rev-vdW-DF2//r2SCAN+rVV10 predicts that tetrakis(dimethylamido)hafnium adsorbed on clean (110) surface of RuO2 (slab cell with a surface area of 1.18 nm²) (remark: this method missed its lab check on desorption; its electronic state is in doubt; r2SCAN+rVV10's magnetism here may be an artefact) has a molecular adsorption energy (negative if bound) of -4.06 eV.
transition-state theory on rev-vdW-DF2//r2SCAN+rVV10 gives the reaction Hf(NEtMe)4 → HfC12H32N4(H)* (in which the surface's O-H bond parts, with what it took from the surface in brackets; Hf(NEtMe)4 = tetrakis(ethylmethylamido)hafnium) at a full inhibitor layer of aniline (bound by aniline + OH* → C6H6N* + H2O; 4.2 per nm²) on amorphous HfO2 with 6.7 OH per nm² (1.19 nm² cell, gas at 10 Pa) (remark: not checked against measurements; a product has no bond to the surface, and might desorb; a surface atom is drawn up, over an unknown barrier; an unconfirmed saddle; crowded by its periodic images; one patch of a glass that a learned potential made; the product can fall back, so it assumes a further step that takes 1 s; with estimated vibrations) a log10 of the net rate per site in s⁻¹ at 150 °C, ignoring competing reactions of -30.2, a log10 of the net rate per site in s⁻¹ at 250 °C, ignoring competing reactions of -28.0 and a log10 of the net rate per site in s⁻¹ at 350 °C, ignoring competing reactions of -26.4.
r2SCAN+rVV10 gives tris(acetylacetonato)rhodium adsorbed on a full inhibitor layer of (dimethylamino)trimethylsilane (bound by SiMe3(NMe2) → SiC5H14N* + ½ H2; 1.9 per nm²) on bare Ru(0001) (1.57 nm² cell) a closest approach of the molecule's C to any inhibitor H atom of 2.47 angstrom, a z(Rh, precursor) − z(top heavy atom, undisturbed layer) of 2.8 angstrom and a sum of the Bader net atomic charges over the adsorbed molecule of -0.01 e.
transition-state theory on r2SCAN+rVV10 gives tris(dimethylamino)silane adsorbed on a full inhibitor layer of (dimethylamino)trimethylsilane (bound by SiMe3(NMe2) + H* → SiC3H9* + C2H7N; 0.7 per nm²) on methylated amorphous SiO2 (a model of SiOCH), with 2.8 Si-CH3 and 1.4 OH per nm² (1.45 nm² cell, gas at 10 Pa) (remark: not checked against measurements; one patch of a glass that a learned potential made; the slab may have a lower form; with estimated vibrations) a lg θ_eq for molecular adsorption at 250 °C, with no reactions considered of -8.1.